Calculations on CsCoCrF6 (C2/m, monoclinic) with r²SCAN+U shifted to the HSE06 gap yield a zero-frequency electronic refractive index of 1.54, a high-frequency dielectric constant ε_∞ of 2.38, a refractive index at a wavelength of 589 nm of 1.56, a birefringence Δn at long wavelengths of 0.019, a birefringence at a wavelength of 589 nm of 0.020 and an Abbe coefficient of 50.
With r²SCAN+U+rVV10 shifted to the HSE06 gap, we obtain for CsTlVCl6 (C2) a zero-frequency electronic refractive index of 2.03, a high-frequency dielectric constant ε_∞ of 4.11, a refractive index at a wavelength of 589 nm of 2.12, a birefringence Δn at long wavelengths of 0.284, a birefringence at a wavelength of 589 nm of 0.479 and a threshold energy for direct absorption of 1 per micrometer of 1.72 eV.
Calculations on TlScSe2 (P6_3/mmc, hexagonal) with r²SCAN+rVV10 shifted to the HSE06 gap yield a zero-frequency electronic refractive index of 2.89, a high-frequency dielectric constant ε_∞ of 8.36, a refractive index at a wavelength of 589 nm of 3.22, a birefringence Δn at long wavelengths of 0.131, a birefringence at a wavelength of 589 nm of 0.156 and a threshold energy for direct absorption of 1 per micrometer of 2.61 eV.
Calculations on RbPrSeS (R3m, rhombohedral) with r²SCAN+rVV10 shifted to the HSE06 gap yield a zero-frequency electronic refractive index of 2.22, a high-frequency dielectric constant ε_∞ of 4.92, a refractive index at a wavelength of 589 nm of 2.35, a birefringence Δn at long wavelengths of 0.116, a birefringence at a wavelength of 589 nm of 0.158 and an Abbe coefficient of 11.
Calculations on Cd3TeSe2 (Fdd2, orthorhombic) with r²SCAN+rVV10 shifted to the HSE06 gap yield a zero-frequency electronic refractive index of 2.57, a high-frequency dielectric constant ε_∞ of 6.60, a refractive index at a wavelength of 589 nm of 2.78, a birefringence Δn at long wavelengths of 0.003, a birefringence at a wavelength of 589 nm of 0.012 and a threshold energy for direct absorption of 1 per micrometer of 1.49 eV.
Calculations on AgGa2VO6 (C2/c) with r²SCAN shifted to the HSE06 gap yield a zero-frequency electronic refractive index of 1.95, a high-frequency dielectric constant ε_∞ of 3.81, a refractive index at a wavelength of 589 nm of 2.01, a birefringence Δn at long wavelengths of 0.059, a birefringence at a wavelength of 589 nm of 0.070 and an Abbe coefficient of 22.
With r²SCAN+rVV10 shifted to the HSE06 gap, we obtain for CdCl2-type CdBr2 a zero-frequency electronic refractive index of 1.99, a high-frequency dielectric constant ε_∞ of 3.97, a refractive index at a wavelength of 589 nm of 2.05, a birefringence Δn at long wavelengths of 0.031, a birefringence at a wavelength of 589 nm of 0.033 and an Abbe coefficient of 26. In experiments on CdBr2 (R-3m), the refractive index is 1.866 (at 589 nm, least principal value).
With r²SCAN+U shifted to the HSE06 gap, we obtain for cubic Cr3B7O13Br a zero-frequency electronic refractive index of 1.77, a high-frequency dielectric constant ε_∞ of 3.15, a refractive index at a wavelength of 589 nm of 1.79, an Abbe coefficient of 59, a threshold energy for direct absorption of 1 per micrometer of 4.38 eV and a calculated blueshift of the absorption onset from the bandgap of 0.04 eV.
Calculations on SrBe2MnF8 (C2/m, monoclinic) with r²SCAN+U shifted to the HSE06 gap yield a zero-frequency electronic refractive index of 1.40, a high-frequency dielectric constant ε_∞ of 1.96, a refractive index at a wavelength of 589 nm of 1.41, a birefringence Δn at long wavelengths of 0.017, a birefringence at a wavelength of 589 nm of 0.017 and an Abbe coefficient of 110.
With r²SCAN shifted to the HSE06 gap, we obtain for SrLaMgTaO6 (F-43m, cubic) a zero-frequency electronic refractive index of 2.02, a high-frequency dielectric constant ε_∞ of 4.08, a refractive index at a wavelength of 589 nm of 2.06, an Abbe coefficient of 37, a threshold energy for direct absorption of 1 per micrometer of 5.38 eV and a calculated blueshift of the absorption onset from the bandgap of 0.16 eV.
Calculations on YPSe3S (P-1, triclinic) with r²SCAN+rVV10 shifted to the HSE06 gap yield a zero-frequency electronic refractive index of 2.48, a high-frequency dielectric constant ε_∞ of 6.13, a refractive index at a wavelength of 589 nm of 2.65, a birefringence Δn at long wavelengths of 0.171, a birefringence at a wavelength of 589 nm of 0.208 and a threshold energy for direct absorption of 1 per micrometer of 2.69 eV.
Calculations on BiNpO4(OH)2 (P-1, triclinic) with r²SCAN shifted to the HSE06 gap yield a zero-frequency electronic refractive index of 2.22, a high-frequency dielectric constant ε_∞ of 4.92, a refractive index at a wavelength of 589 nm of 2.35, a birefringence Δn at long wavelengths of 0.375, a birefringence at a wavelength of 589 nm of 0.460 and a threshold energy for direct absorption of 1 per micrometer of 3.02 eV.